Relaxed structures from a DFT study of interstitial Si in Al2SbAs (P-4m2)

They can include metastable forms and reference structures, such as a clean host or a free molecule. Learned potentials proposed many of the starting structures, and made any amorphous part.

A periodic cell (Al24As12Sb12Si, charge +2), relaxed in r2SCAN+rVV10:
49
Lattice="-4.1789 -8.3578 -5.9181 4.1789 -8.3578 5.9181 -8.3578 4.1789 5.9181" pbc="T T T"
As -2.082 -10.457 -2.95
As -6.378 -6.272 -2.877
Al -2.116 -12.553 -1.612
Al -6.266 -8.392 -1.575
Al -2.096 -8.368 -1.622
Al -6.269 -4.14 -1.608
Al -2.097 -4.147 -1.637
Sb -0.039 -16.682 0.015
Sb -4.177 -12.529 0.026
Sb -8.323 -8.367 0.047
Sb -4.172 -8.359 0.003
Sb -8.386 -4.179 -0.009
Sb -4.178 -4.194 -0.024
Sb -0.021 -4.168 -0.02
Al -4.17 -10.441 1.612
Al 0.016 -10.404 1.583
Al -8.375 -6.273 1.619
Al -4.149 -6.266 1.572
Al -0.041 -6.252 1.579
Al -4.106 -2.108 1.573
Al 0.024 -2.104 1.609
Al -0.155 -14.6 1.689
Al -8.2 -2.1 1.681
As -2.072 -10.452 2.93
As 2.082 -10.422 2.947
As 2.049 -6.253 2.94
As -6.248 -6.162 2.905
As -10.439 -2.077 2.894
As -6.28 -10.464 3.026
As -2.098 -6.262 2.967
As -6.142 -2.1 3.003
As -2.052 -2.093 2.96
Al -6.312 -12.689 4.242
Al -6.261 -8.221 4.228
Al -2.046 -8.37 4.268
Al 2.048 -8.32 4.277
Al -2.066 -4.175 4.317
Al -6.229 -4.161 4.365
Al -6.243 -0.039 4.371
Si -6.266 -10.452 5.912
Sb -8.347 -8.352 5.911
Sb -4.154 -8.397 5.895
Sb 0.001 -8.369 5.921
Sb -8.365 -4.151 5.892
Sb -4.128 -4.185 5.951
Al -4.214 -6.285 7.514
Al -0.027 -6.279 7.496
Al -4.209 -2.101 7.552
As -2.115 -6.389 8.841

A periodic cell (Al24As12Sb12Si, charge +4), relaxed in r2SCAN+rVV10 with forces of up to 0.12 eV/Å left:
49
Lattice="-4.1789 -8.3578 -5.9181 4.1789 -8.3578 5.9181 -8.3578 4.1789 5.9181" pbc="T T T"
Sb -4.135 -8.275 -5.8
As -6.105 -6.261 -3.005
Al -2.02 -12.511 -1.652
Al -6.205 -8.425 -1.591
Al -6.24 -4.119 -1.586
Al -2.027 -8.388 -1.52
Al -2.068 -4.173 -1.502
Sb -4.127 -12.551 0.034
Sb -4.138 -8.363 0.008
Sb -8.3 -8.334 -0.006
Sb -8.339 -4.201 0.02
Sb -4.18 -4.189 0.032
Al -2.155 -14.642 0.187
Al -4.093 -10.409 1.639
Al -8.269 -6.285 1.608
Al -4.174 -6.286 1.615
Al -0.001 -6.27 1.618
Al -8.254 -2.1 1.589
Si 0.224 -14.59 1.707
Al 0.01 -10.393 1.665
Al -4.125 -2.138 1.665
Al 0.02 -2.126 1.68
As -6.203 -10.437 2.951
As -2.047 -10.403 3.013
As -6.231 -6.275 3.003
As -2.075 -6.275 2.953
As -10.369 -6.244 2.968
As -10.326 -2.094 3.04
As -6.214 -2.093 2.991
As -2.042 -2.134 3.002
Al -6.22 -12.453 4.334
Al -6.163 -8.373 4.298
Al 2.075 -8.401 4.254
Al -2.114 -8.302 4.326
Al -6.185 -4.184 4.331
Al -2.077 -4.236 4.313
Al -6.234 -0.057 4.386
Sb -8.259 -4.175 5.94
Sb -8.247 -8.388 6.01
Sb 0.003 -8.358 5.969
Sb -4.15 -8.35 5.976
Sb -4.117 -4.171 5.958
Sb -8.313 0.008 5.965
Al -4.161 -6.249 7.523
Al -4.078 -2.067 7.497
Al -0.225 -6.262 7.614
As -6.227 -6.313 8.912
As -6.214 -2.098 8.9
As -2.182 -6.264 9.041

A periodic cell (Al24As12Sb12Si), relaxed in r2SCAN+rVV10 with forces of up to 0.10 eV/Å left:
49
Lattice="-4.1789 -8.3578 -5.9181 4.1789 -8.3578 5.9181 -8.3578 4.1789 5.9181" pbc="T T T"
Sb -4.17 -8.31 -5.867
Al -4.054 -6.243 -4.148
As -6.281 -6.251 -2.964
As -2.053 -10.422 -2.876
As -2.079 -6.251 -2.609
Al -2.017 -12.589 -1.635
Al -6.298 -8.342 -1.616
Al -6.314 -4.155 -1.628
Al -2.044 -8.387 -1.429
Al -2.103 -4.124 -1.395
Sb -4.216 -8.328 -0.01
Sb -8.411 -4.172 -0.013
Sb -4.279 -4.136 0.05
Sb 0.045 -4.122 0.092
Al -4.12 -10.483 1.423
Al -8.386 -6.268 1.607
Al -4.198 -6.258 1.594
Al 0.023 -6.263 1.615
Al -4.226 -2.051 1.625
Al 0.072 -10.476 1.656
Al -8.501 -2.098 1.73
Al 0.042 -2.042 1.688
As -6.254 -10.462 2.604
As -2.094 -10.463 2.894
As -6.288 -6.291 2.94
As -2.092 -6.273 2.932
As 2.127 -10.481 3.034
As -6.313 -2.067 2.971
As -2.107 -2.075 2.957
Al -6.305 -12.394 4.173
Al -6.242 -8.503 4.151
Al -2.078 -8.381 4.258
Al 2.101 -8.339 4.32
Al -6.277 -4.194 4.268
Al -2.077 -4.186 4.285
Al -6.32 0.042 4.288
Sb 0.053 -4.251 5.834
Si -6.266 -10.455 5.918
Sb -8.287 -8.373 5.926
Sb -4.165 -8.418 5.889
Sb -0.01 -8.352 5.903
Sb -4.185 -4.26 5.855
Sb -4.228 0.049 5.872
Sb -8.267 -4.208 5.992
Al -4.212 -2.112 7.33
Al -4.201 -6.306 7.511
Al -0.014 -6.269 7.513
As -6.205 -2.115 8.834
As -2.117 -6.239 8.856

A periodic cell (Al24As12Sb12Si, charge +1, atomic moments summing to 0.4 μB), relaxed in r2SCAN+rVV10 with forces of up to 0.12 eV/Å left:
49
Lattice="-4.1789 -8.3578 -5.9181 4.1789 -8.3578 5.9181 -8.3578 4.1789 5.9181" pbc="T T T"
As -2.068 -10.434 -2.905
As -6.339 -6.257 -2.92
As -2.083 -6.255 -2.82
Al -2.061 -12.574 -1.627
Al -6.281 -8.363 -1.596
Al -6.298 -4.14 -1.618
Al -2.066 -8.367 -1.517
Al -2.103 -4.145 -1.508
Sb -0.019 -16.67 0.033
Sb -8.364 -8.337 -0.001
Sb -4.194 -8.342 -0.004
Sb -8.402 -4.176 -0.007
Sb -4.236 -4.162 0.015
Sb 0.011 -4.145 0.04
Al -4.156 -10.468 1.501
Al 0.045 -10.439 1.625
Al -8.385 -6.273 1.616
Al -4.175 -6.26 1.581
Al -0.003 -6.259 1.6
Al -4.167 -2.079 1.601
Al 0.035 -2.071 1.65
Al -0.028 -14.595 1.731
Al -8.34 -2.102 1.709
As -6.261 -10.463 2.814
As -2.092 -10.457 2.904
As -2.096 -6.27 2.945
As -6.268 -6.221 2.922
As 2.104 -10.457 2.997
As -6.224 -2.083 2.994
As -2.079 -2.082 2.959
Al -6.31 -12.549 4.207
Al -6.245 -8.354 4.186
Al -2.062 -8.379 4.259
Al 2.071 -8.331 4.297
Al -6.247 -4.177 4.323
Al -2.069 -4.183 4.296
Al -6.281 0.002 4.332
Si -6.273 -10.449 5.918
Sb -8.312 -8.357 5.916
Sb -4.156 -8.409 5.896
Sb -0.007 -8.364 5.91
Sb -8.311 -4.18 5.947
Sb -4.149 -4.228 5.902
Sb 0.032 -4.218 5.878
Al -4.198 -2.108 7.435
Al -4.212 -6.297 7.514
Al -0.025 -6.276 7.498
As -2.117 -6.317 8.847
As -6.248 -2.098 8.844

A periodic cell (Al24As12Sb12Si, charge +3, atomic moments summing to 0.4 μB), relaxed in r2SCAN+rVV10:
49
Lattice="-4.1789 -8.3578 -5.9181 4.1789 -8.3578 5.9181 -8.3578 4.1789 5.9181" pbc="T T T"
Sb -4.135 -8.324 -5.843
As -6.15 -6.265 -2.989
Al -2.042 -12.422 -1.658
Al -6.204 -8.405 -1.571
Al -6.199 -4.134 -1.583
Al -2.034 -8.356 -1.528
Al -2.055 -4.195 -1.518
Sb -4.133 -12.53 0.041
Sb -8.308 -8.349 0.014
Sb -4.134 -8.348 0.025
Sb -8.299 -4.203 0.001
Sb -4.15 -4.179 0.045
Al -4.105 -10.407 1.642
Al -8.273 -6.273 1.6
Al -4.172 -6.271 1.631
Al 0.002 -6.272 1.645
Al -8.257 -2.112 1.588
Si 0.166 -14.621 1.666
Al 0.009 -10.426 1.653
Al -4.122 -2.118 1.666
Al 0.02 -2.112 1.668
As -10.376 -6.189 2.942
As -6.208 -10.447 2.966
As -2.043 -10.416 3.006
As -6.239 -6.275 3.013
As -2.077 -6.265 2.981
As 2.129 -6.271 3.033
As -10.349 -2.096 3.01
As -6.215 -2.094 2.998
As -2.039 -2.119 3.012
Al -6.206 -12.478 4.349
Al 2.097 -8.469 4.276
Al -6.168 -8.381 4.314
Al -2.084 -8.317 4.332
Al -6.205 -4.181 4.348
Al -2.079 -4.215 4.344
Al -6.235 -0.038 4.38
Al 2.038 -6.257 5.945
Sb -8.277 -8.391 5.976
Sb -4.133 -8.367 5.963
Sb 0.014 -8.349 5.978
Sb -8.28 -4.179 5.96
Sb -4.138 -4.173 5.972
Sb -8.307 -0.001 5.974
Al -4.16 -6.271 7.521
Al -4.106 -2.077 7.536
Al -0.131 -6.253 7.656
As -6.237 -6.352 8.887
As -2.167 -6.263 9.013

A periodic cell (Al24As12Sb12Si, charge +2), relaxed in r2SCAN+rVV10 with forces of up to 0.13 eV/Å left:
49
Lattice="-4.1789 -8.3578 -5.9181 4.1789 -8.3578 5.9181 -8.3578 4.1789 5.9181" pbc="T T T"
As -6.273 -6.269 -2.968
As -2.103 -10.467 -2.922
Al -2.131 -12.733 -1.718
Al -2.09 -8.193 -1.702
Al -6.305 -8.364 -1.631
Al -6.277 -4.188 -1.619
Al -2.059 -4.151 -1.587
Si -2.08 -10.504 -0.163
Sb -8.363 -8.352 0.006
Sb -4.184 -8.342 -0.044
Sb -12.512 -4.187 0.016
Sb -8.363 -4.178 -0.012
Sb -4.179 -4.156 -0.044
Al -8.332 -2.079 1.548
Al -0.035 -14.633 1.593
Al -4.282 -10.42 1.638
Al 0.103 -10.45 1.642
Al -8.332 -6.262 1.587
Al -0.039 -6.29 1.557
Al -4.165 -6.23 1.557
Al -4.22 -2.074 1.555
Al -0.049 -2.098 1.606
As -2.086 -10.444 2.906
As -6.245 -6.268 2.917
As -2.095 -6.255 2.917
As -6.278 -2.074 2.944
As -2.137 -2.072 2.926
As -10.438 -1.98 2.875
As -6.337 -10.454 2.989
Al -6.221 -4.18 4.247
Al -2.13 -4.153 4.243
Al -6.269 -12.559 4.319
Al 2.108 -8.407 4.335
Al -6.253 -8.329 4.273
Al -2.097 -8.33 4.27
Al -6.252 0.01 4.301
Sb -8.375 -8.364 5.868
Sb -4.178 -8.365 5.875
Sb -0.015 -8.351 5.875
Sb -8.331 -4.216 5.851
Sb -4.169 -4.195 5.888
Sb -0.04 -4.161 5.893
Sb -8.322 -0.004 5.925
Al -4.123 -6.283 7.473
Al 0.017 -6.289 7.502
Al -4.18 -2.109 7.463
As -6.285 -2.226 8.791
As -6.18 -6.28 8.876
As -2.062 -6.266 8.856

A periodic cell (Al48As24Sb24Si, charge +2), relaxed in r2SCAN+rVV10:
97
Lattice="0 8.3578 11.8363 8.3578 -12.5367 0 8.3578 12.5367 0" pbc="T T T"
Sb 8.337 -8.338 0.008
Sb 4.191 -0.014 0.002
Sb 8.351 -0.006 0.004
Sb 12.534 -0.01 0.004
Sb 16.693 -0.014 0.002
Sb 4.195 4.196 0.007
Sb 8.354 4.195 0.011
Sb 12.533 4.194 0.014
Al 8.362 -6.229 1.632
Al 4.168 -2.116 1.635
Al 8.355 -2.097 1.596
Al 12.529 -2.101 1.598
Al 8.385 2.091 1.589
Al 12.501 2.089 1.59
Al 4.166 6.304 1.633
Al 8.353 6.29 1.602
Al 12.532 6.288 1.604
Al 8.358 10.42 1.634
Al 8.206 -10.447 1.664
Al 4.325 2.088 1.669
As 2.085 2.092 2.902
As 6.266 -6.259 2.965
As 10.442 -6.244 2.976
As 6.27 -2.083 2.964
As 10.441 -2.08 2.959
As 6.355 2.083 3.028
As 10.442 2.089 2.972
As 14.532 2.085 3.025
As 6.263 6.276 2.965
As 10.441 6.267 2.959
As 10.441 10.436 2.972
As 6.256 10.453 2.964
Al 6.267 -4.169 4.332
Al 10.442 -4.149 4.337
Al 2.084 -0.02 4.313
Al 10.443 -0.002 4.327
Al 2.086 4.207 4.311
Al 6.279 4.205 4.34
Al 10.443 4.184 4.322
Al 14.606 4.206 4.34
Al 10.44 8.339 4.333
Al 6.257 8.367 4.33
Al 6.284 -0.029 4.363
Al 14.601 -0.026 4.359
Sb 8.358 -4.171 5.933
Sb 4.169 0.019 5.908
Sb 8.377 -0.006 5.949
Sb 12.511 -0.008 5.949
Sb 4.175 4.165 5.899
Sb 8.362 4.205 5.921
Sb 12.524 4.203 5.921
Sb 4.168 8.368 5.933
Sb 8.348 8.354 5.914
Sb 12.534 8.356 5.913
Sb 8.357 12.554 5.907
Sb 8.355 16.696 5.897
Al 8.332 -6.284 7.485
Al 8.327 -2.092 7.539
Al 4.171 2.094 7.516
Al 8.332 2.112 7.495
Al 12.556 2.11 7.495
Al 4.193 6.257 7.487
Al 8.358 6.28 7.523
Al 12.526 6.281 7.521
Al 4.199 10.445 7.541
Al 8.383 10.452 7.491
Al 12.505 10.453 7.49
Al 8.36 14.628 7.516
As 10.444 2.182 8.823
As 2.082 6.177 8.816
As 6.236 -2.081 8.865
As 10.44 -2.091 8.949
As 6.262 2.094 8.877
As 6.259 6.268 8.875
As 10.442 6.295 8.881
As 14.623 6.269 8.874
As 6.292 10.455 8.863
As 10.444 10.456 8.882
As 6.267 14.631 8.876
As 10.444 14.613 8.876
Al 6.229 -0.003 10.214
Al 10.444 0.151 10.185
Al 2.084 4.141 10.249
Al 6.26 4.182 10.24
Al 10.443 4.225 10.246
Al 14.621 4.182 10.239
Al 2.083 8.205 10.18
Al 6.296 8.37 10.204
Al 10.442 8.371 10.24
Al 14.588 8.37 10.205
Al 6.3 12.533 10.211
Al 10.444 12.538 10.243
Sb 4.176 4.191 11.833
Sb 8.35 4.176 11.826
Sb 12.534 4.172 11.828
Si 2.089 10.445 11.834
Sb 8.349 16.729 11.828

A periodic cell (Al48As24Sb24Si), relaxed in r2SCAN+rVV10:
97
Lattice="0 8.3578 11.8363 8.3578 -12.5367 0 8.3578 12.5367 0" pbc="T T T"
Sb 4.174 -4.163 0.01
Sb 8.376 -4.198 0.019
Sb 12.53 -4.203 0.016
Sb 0.032 0.016 0.023
Sb 4.161 0.016 0.014
Sb 8.357 0.003 0.015
Sb 12.55 0.002 0.013
Si 2.104 2.088 0.004
Sb 8.374 8.377 0.01
Al 8.39 -6.289 1.615
Al 4.153 -2.083 1.625
Al 8.36 -2.094 1.601
Al 12.549 -2.098 1.599
Al 8.347 2.095 1.609
Al 12.558 2.096 1.607
Al 4.162 6.244 1.616
Al 8.372 6.261 1.576
Al 12.537 6.258 1.576
Al 8.396 10.452 1.63
Al 4.015 2.096 1.746
Al 8.526 -10.443 1.75
As 6.267 -6.295 2.93
As 6.236 2.106 2.944
As 14.666 2.107 2.945
As 6.283 6.241 2.932
As 10.454 -6.306 3
As 6.26 -2.086 2.954
As 10.455 -2.086 2.959
As 10.453 2.104 2.952
As 10.454 6.258 2.953
As 6.286 10.451 2.957
As 10.455 10.459 3.022
As 2.094 2.087 3.343
Al 6.25 -4.204 4.282
Al 10.455 -4.184 4.31
Al 6.25 0.023 4.295
Al 10.451 0.014 4.307
Al 14.656 0.023 4.296
Al 6.274 4.173 4.327
Al 10.453 4.18 4.332
Al 14.628 4.176 4.327
Al 6.3 8.332 4.284
Al 10.454 8.337 4.335
Al 2.096 4.233 4.513
Al 10.453 12.475 4.51
Sb 8.336 -4.236 5.857
Sb 8.34 0.053 5.864
Sb 12.566 0.051 5.862
Sb 8.361 4.189 5.923
Sb 12.543 4.184 5.925
Sb 4.214 8.306 5.862
Sb 8.36 8.34 5.92
Sb 12.549 8.341 5.919
Sb 4.238 -0.028 5.988
Sb 4.24 4.195 5.995
Sb 16.667 4.197 5.99
Sb 8.313 12.509 5.99
Al 8.306 -2.094 7.341
Al 4.244 10.446 7.346
Al 8.37 2.1 7.516
Al 12.54 2.096 7.517
Al 8.364 6.268 7.535
Al 12.544 6.266 7.533
Al 8.35 10.408 7.544
Al 12.562 10.41 7.544
Al 8.345 -6.248 7.556
Al 4.199 2.082 7.553
Al 4.202 6.289 7.557
Al 8.354 14.623 7.551
As 10.451 -2.095 8.512
As 6.314 -2.108 8.861
As 6.294 2.087 8.906
As 10.454 2.066 8.875
As 2.093 6.302 8.887
As 6.284 6.279 8.92
As 10.454 6.261 8.897
As 14.621 6.281 8.921
As 6.238 10.43 8.86
As 10.455 10.429 8.884
As 6.257 14.625 8.904
As 10.455 14.629 8.894
Al 10.456 -0.151 10.087
Al 2.092 8.513 10.105
Al 6.291 -0.029 10.228
Al 2.095 4.201 10.236
Al 10.452 4.153 10.239
Al 6.264 12.509 10.225
Al 10.456 12.525 10.237
Al 6.279 4.178 10.271
Al 14.627 4.178 10.269
Al 6.267 8.379 10.255
Al 10.451 8.351 10.259
Al 14.644 8.38 10.26
Sb 8.393 -0.026 11.834
Sb 4.166 12.513 11.827
Sb 8.355 12.523 11.822
Sb 12.556 12.523 11.821

A periodic cell (Al48As24Sb24Si, charge +1, atomic moments summing to 0.4 μB), relaxed in r2SCAN+rVV10:
97
Lattice="0 8.3578 11.8363 8.3578 -12.5367 0 8.3578 12.5367 0" pbc="T T T"
Sb 4.171 -4.166 -0.001
Sb 8.36 -4.192 0.001
Sb 12.528 -4.192 0.001
Sb 0.002 0.004 0.006
Sb 4.169 0.003 0.005
Sb 8.352 0 0.007
Sb 12.537 -0.006 0.007
Al 8.376 -6.26 1.621
Al 4.151 -2.1 1.625
Al 8.352 -2.097 1.594
Al 12.536 -2.099 1.597
Al 8.362 2.095 1.595
Al 12.524 2.09 1.595
Al 4.158 6.273 1.619
Al 8.359 6.275 1.585
Al 12.531 6.27 1.585
Al 8.377 10.438 1.626
Al 8.358 -10.443 1.709
Al 4.168 2.091 1.71
As 6.264 -6.279 2.942
As 6.268 6.256 2.943
As 10.446 -6.281 2.987
As 6.258 -2.084 2.952
As 10.443 -2.083 2.955
As 6.293 2.096 2.983
As 10.443 2.097 2.958
As 14.592 2.097 2.983
As 10.444 6.262 2.952
As 6.271 10.452 2.955
As 10.443 10.452 2.998
As 2.084 2.089 3.133
Al 6.252 -4.187 4.299
Al 10.446 -4.17 4.316
Al 6.26 -0.003 4.322
Al 10.443 0.006 4.313
Al 14.623 -0.003 4.323
Al 6.272 4.19 4.332
Al 10.443 4.182 4.325
Al 14.613 4.192 4.332
Al 6.276 8.348 4.301
Al 10.443 8.339 4.329
Al 2.085 4.214 4.419
Al 10.441 12.5 4.42
Sb 8.342 -4.208 5.883
Sb 4.202 -0.009 5.949
Sb 8.35 0.025 5.896
Sb 12.535 0.026 5.899
Sb 4.204 4.178 5.947
Sb 8.357 4.198 5.92
Sb 12.529 4.195 5.92
Sb 16.683 4.178 5.946
Sb 4.189 8.332 5.889
Sb 8.35 8.347 5.913
Sb 12.538 8.346 5.911
Sb 8.324 12.528 5.951
Al 8.318 -2.095 7.424
Al 4.214 10.445 7.428
Al 8.331 -6.265 7.518
Al 4.182 2.085 7.533
Al 8.345 2.105 7.499
Al 12.547 2.104 7.502
Al 4.196 6.271 7.519
Al 8.356 6.275 7.527
Al 12.531 6.274 7.525
Al 8.359 10.428 7.517
Al 12.533 10.428 7.515
Al 8.352 14.623 7.532
As 10.442 -2.094 8.71
As 10.444 2.126 8.841
As 2.084 6.237 8.845
As 6.277 -2.096 8.856
As 6.276 2.089 8.89
As 6.268 6.274 8.898
As 10.443 6.278 8.887
As 14.618 6.276 8.898
As 6.256 10.441 8.857
As 10.445 10.441 8.878
As 6.258 14.625 8.89
As 10.445 14.619 8.882
Al 10.446 0.002 10.121
Al 2.084 8.355 10.131
Al 6.258 -0.02 10.217
Al 2.086 4.17 10.238
Al 10.444 4.189 10.239
Al 6.277 8.377 10.23
Al 10.443 8.361 10.246
Al 14.61 8.378 10.23
Al 6.275 12.517 10.216
Al 10.445 12.529 10.237
Al 6.266 4.179 10.253
Al 14.619 4.18 10.251
Sb 8.364 -0.003 11.834
Si 2.087 10.449 11.834
Sb 4.171 12.529 11.832
Sb 8.349 12.539 11.83
Sb 12.54 12.535 11.83
Sb 8.358 16.732 11.832

A periodic cell (Al48As24Sb24Si, charge +2), relaxed in r2SCAN+rVV10 with forces of up to 0.10 eV/Å left:
97
Lattice="0 8.3578 11.8363 8.3578 -12.5367 0 8.3578 12.5367 0" pbc="T T T"
Sb 8.354 -8.358 0.006
Sb 12.529 0.001 -0.001
Sb 12.533 4.185 0.004
Al 8.331 -10.454 1.585
Al 8.358 -6.26 1.589
Al 4.184 -2.121 1.626
Al 8.343 -2.125 1.628
Al 12.536 -2.095 1.586
Al 12.564 2.09 1.584
Al 4.19 6.299 1.617
Al 8.342 6.293 1.614
Al 12.534 6.278 1.59
Al 8.353 10.439 1.584
Al 4.059 2.089 1.65
Al 8.479 2.084 1.656
As 6.266 -6.269 2.943
As 10.45 -6.261 2.949
As 6.268 2.085 2.907
As 10.436 6.273 2.948
As 6.264 10.443 2.946
As 6.263 -2.108 2.969
As 10.449 -2.091 2.953
As 2.013 2.073 3.01
As 10.521 2.081 3.008
As 14.624 2.085 2.967
As 6.266 6.284 2.968
As 10.435 10.443 2.954
Al 6.262 -4.204 4.326
Al 10.444 -4.175 4.324
Al 6.262 -0.022 4.306
Al 10.458 -0.031 4.345
Al 14.62 -0.012 4.313
Al 2.071 4.197 4.317
Al 6.266 4.195 4.306
Al 10.457 4.199 4.319
Al 14.624 4.185 4.309
Al 6.263 8.375 4.329
Al 10.44 8.358 4.323
Al 10.425 12.502 4.348
Sb 8.35 -8.338 5.908
Sb 8.351 -4.178 5.91
Sb 4.178 0.002 5.901
Sb 8.346 0.007 5.9
Sb 12.551 -0.019 5.941
Sb 4.166 4.153 5.886
Sb 8.359 4.157 5.891
Sb 12.537 4.19 5.907
Sb 4.179 8.366 5.929
Sb 8.346 8.364 5.928
Sb 12.529 8.353 5.911
Sb 8.328 12.523 5.939
Al 8.348 -6.259 7.507
Al 8.329 -2.087 7.484
Al 4.184 2.081 7.502
Al 8.355 2.084 7.505
Al 12.511 2.101 7.484
Al 4.147 6.245 7.465
Al 8.385 6.247 7.47
Al 12.539 6.271 7.505
Al 4.144 10.437 7.539
Al 8.394 10.44 7.531
Al 12.563 10.445 7.484
Al 8.384 14.643 7.481
As 6.263 6.151 8.79
As 6.268 14.723 8.81
As 6.266 -2.089 8.874
As 10.411 -2.087 8.863
As 6.267 2.064 8.867
As 10.442 2.094 8.87
As 2.086 6.259 8.863
As 10.444 6.261 8.867
As 14.621 6.295 8.869
As 6.273 10.433 8.95
As 10.479 10.448 8.86
As 10.451 14.631 8.867
Al 6.265 -0.011 10.233
Al 10.402 -0.004 10.201
Al 6.261 4.125 10.24
Al 2.086 4.177 10.234
Al 10.443 4.178 10.235
Al 14.621 4.228 10.236
Al 6.258 8.155 10.167
Al 2.04 8.36 10.189
Al 10.483 8.363 10.191
Al 14.62 8.367 10.229
Al 10.489 12.53 10.196
Al 6.262 12.708 10.186
Si 6.274 10.406 11.722
Sb 4.171 4.187 11.829
Sb 8.352 4.187 11.827
Sb 12.531 4.174 11.826
Sb 4.144 8.339 11.822
Sb 8.374 8.336 11.821
Sb 16.709 8.354 11.834
Sb 4.147 12.55 11.826
Sb 8.382 12.541 11.823
Sb 8.352 16.707 11.826

A periodic cell (Al24As12Sb12Si), relaxed in r2SCAN+rVV10 with forces of up to 0.14 eV/Å left:
49
Lattice="-4.1789 -8.3578 -5.9181 4.1789 -8.3578 5.9181 -8.3578 4.1789 5.9181" pbc="T T T"
As -6.54 -6.27 -2.856
Al -2.271 -12.48 -1.757
Al -6.308 -8.386 -1.562
Al -2.073 -8.398 -1.572
Al -6.303 -4.155 -1.578
Al -2.072 -4.17 -1.591
Sb -0.239 -12.428 -0.168
Sb -0.008 -8.381 0.025
Sb -4.194 -8.333 -0.006
Sb -4.177 -4.216 -0.02
Sb -0.004 -4.132 0.011
Sb -8.355 -8.363 0.078
Sb -8.322 -4.18 0.084
Al -0.698 -14.556 1.342
Al -0.08 -6.252 1.548
Al -0.107 -10.483 1.579
Al -4.24 -10.438 1.588
Al -4.221 -6.27 1.63
Al -4.053 -2.111 1.569
Al -0.017 -2.023 1.568
Al -8.3 -6.275 1.661
Al -8.015 -2.11 1.698
As 1.973 -10.525 2.897
As 1.999 -6.26 2.9
As -10.481 -6.189 2.873
As -6.294 -10.451 3.005
As -2.16 -10.443 2.969
As -2.123 -6.263 2.969
As -2.036 -2.097 2.982
As -6.25 -6.313 3.07
As -6.003 -2.104 3.052
As -9.927 -2.116 3.18
Al 1.914 -8.385 4.17
Al -2.121 -8.352 4.326
Al -2.125 -4.185 4.345
Al -6.239 -4.202 4.377
Al -6.241 0.007 4.368
Al -6.306 -12.441 4.483
Al -6.298 -8.453 4.467
Sb 3.941 -8.379 5.804
Sb -0.04 -8.354 5.934
Sb -0.044 -4.189 5.934
Sb -4.15 -8.388 6.005
Sb -4.178 -4.206 5.994
Si -6.73 -10.453 6.888
Al -0.19 -6.268 7.546
Al -4.22 -6.287 7.587
Al -4.21 -2.103 7.561
As -2.189 -6.228 9.003

A periodic cell (Al48As24Sb24Si), relaxed in r2SCAN+rVV10:
97
Lattice="0 8.3578 11.8363 8.3578 -12.5367 0 8.3578 12.5367 0" pbc="T T T"
Sb 4.243 0.007 0.026
Sb 4.24 4.175 0.019
Si 1.647 2.092 0.999
Al 7.7 -10.429 1.343
Al 8.325 -6.26 1.587
Al 4.21 -2.097 1.587
Al 8.36 -2.09 1.584
Al 12.531 -2.09 1.573
Al 4.508 2.091 1.639
Al 8.463 2.093 1.572
Al 12.469 2.092 1.569
Al 4.206 6.277 1.582
Al 8.354 6.275 1.574
Al 12.531 6.27 1.567
Al 8.329 10.442 1.597
As 10.442 -6.263 2.909
As 10.447 -2.095 2.948
As 10.443 6.268 2.934
As 10.448 10.446 2.918
As 6.248 -6.255 2.956
As 6.283 -2.09 2.968
As 6.5 2.094 3.021
As 10.462 2.078 2.971
As 6.279 6.273 2.962
As 6.247 10.433 2.961
As 14.404 2.087 3.077
As 2.642 2.091 3.192
Al 6.266 -4.174 4.331
Al 10.438 -4.188 4.304
Al 2.156 -0.05 4.325
Al 6.322 -0.009 4.341
Al 10.456 -0.018 4.322
Al 14.6 -0.044 4.346
Al 2.148 4.233 4.311
Al 6.314 4.193 4.339
Al 10.445 4.18 4.296
Al 14.601 4.221 4.345
Al 6.258 8.35 4.335
Al 10.434 8.358 4.29
Sb 8.362 -4.182 5.919
Sb 4.22 -0.019 5.931
Sb 12.521 -0.019 5.947
Sb 0.026 4.177 5.867
Sb 4.208 4.244 5.92
Sb 8.393 4.189 5.936
Sb 12.504 4.163 5.915
Sb 4.157 8.354 5.918
Sb 8.36 8.367 5.91
Sb 12.512 8.352 5.896
Sb 8.381 12.552 5.869
Sb 8.394 -0.016 5.951
Al 4.144 2.124 7.448
Al 8.394 -6.284 7.495
Al 8.381 -2.107 7.532
Al 8.39 2.091 7.52
Al 12.509 2.083 7.523
Al 4.178 6.293 7.548
Al 8.373 6.281 7.51
Al 12.494 6.252 7.474
Al 4.166 10.43 7.532
Al 12.535 10.428 7.499
Al 8.369 10.468 7.483
Al 8.363 14.633 7.475
As 6.259 -2.106 8.846
As 6.23 2.151 8.785
As 14.6 6.206 8.779
As 6.273 14.627 8.838
As 10.439 14.643 8.85
As 10.451 -2.104 8.922
As 10.45 2.045 8.929
As 2.089 6.307 8.916
As 6.285 6.285 8.871
As 10.444 6.27 8.884
As 6.28 10.45 8.858
As 10.445 10.453 8.865
Al 6.154 0.055 10.09
Al 14.532 8.29 10.103
Al 2.082 4.196 10.219
Al 6.26 4.188 10.216
Al 10.441 4.163 10.229
Al 14.619 4.169 10.21
Al 6.296 8.36 10.221
Al 10.439 8.36 10.226
Al 6.287 12.549 10.204
Al 10.431 12.553 10.208
Al 10.433 -0.077 10.352
Al 2.081 8.415 10.356
Sb 8.174 0.101 11.716
Sb 16.55 8.273 11.74
Sb 4.174 4.182 11.818
Sb 8.345 4.181 11.822
Sb 12.537 4.18 11.818
Sb 8.365 8.361 11.834
Sb 12.531 8.361 11.815
Sb 8.36 12.541 11.822
Sb 12.515 12.538 11.808
Sb 8.348 16.724 11.818
